CsMnBO3 (space group P213)
functional: r2SCAN meta-GGA
net moment: 0.00 μB/atom

wurtzite cadmium sulfide (space group P6_3mc, No. 186), under 4 GPa
functional: DFT (PBEsol)
lowest optical phonon at the zone centre (negative if imaginary): 29.48 cm⁻¹

tetragonal HfCu2Al (space group P4mm, No. 99), fixed TiCu2Al cell
functional: DFT-LDA
density of states within about 0.2 eV of the Fermi level: 0.553 states/eV per atom
mean Fermi velocity: 4.636 10⁵ m/s

SrBPF10 (space group P-62m)
functional: DFT (PBE)
remark: doubtful
hole mass (harmonic mean over directions): 5.091 m_e

titanium nitride (TiN)
functional: MS2
remark: doubtful
density of states within about 0.2 eV of the Fermi level: 0.408 states/eV per atom

rock-salt silver chloride, +1% (001) biaxial strain
functional: DFT-LDA
lowest optical phonon at the zone centre (negative if imaginary): 115.7 cm⁻¹
mean electronic relative permittivity: 5.736
long-wavelength refractive index (mean over directions): 2.395
birefringence (extraordinary less ordinary index): 0.035
measured: unstrained AgCl (Fm-3m): refractive index 2 (rounded); unstrained AgCl (NaCl type, Fm-3m): electronic permittivity 4.04

tetragonal CuCoNi (space group I4mm, No. 107)
functional: SevenNet-l3i5 (machine-learned potential)
remark: without LO-TO splitting
top optical phonon: 322 cm-1

monoclinic LiAgGeS3 (space group P2_1, No. 4), -1% (001) biaxial strain
functional: revPBE+D3(BJ)
energy relative to the unstrained cell: 0.631 meV/atom
mean in-plane stress, positive in tension: -0.494 GPa